DFT results

According to r2SCAN+rVV10, the reaction [C5H7O2]* + HfI4 → I* + [C5H7O2]HfI3 at a full inhibitor layer of acetylacetone (enol) (bound by Hacac + NH2* → C5H7O2* + NH3; 3.4 per nm²), less one molecule per cell, on amorphous Si3N4 surface with 4.3 NH2 nm⁻² and 4.3 NH nm⁻² (1.16 nm² cell) (remark: one patch of a glass that a learned potential made; the slab has a lower form) has a Hf–O distance between the reacting atoms in the transition state of 2.38 Å, an I–Si distance between the reacting atoms in the transition state of 4.31 Å, a Hf–I distance between the reacting atoms in the transition state of 2.78 Å and an O–Si distance between the reacting atoms in the transition state of 2.65 Å.

According to r2SCAN+rVV10, the reaction Hf(OtBu)4 → Hf(OtBu)3* + OtBu* (Hf(OtBu)4 = tetrakis(tert-butoxo)hafnium) at a full inhibitor layer of 3-hexyne (bound by hexyne → C6H9* + ½ H2; 3.4 per nm²), less one molecule per cell, on pristine W(110) (1.48 nm² cell) has a Hf–O distance between the reacting atoms in the transition state of 2.91 Å and an O–W distance between the reacting atoms in the transition state of 2.46 Å.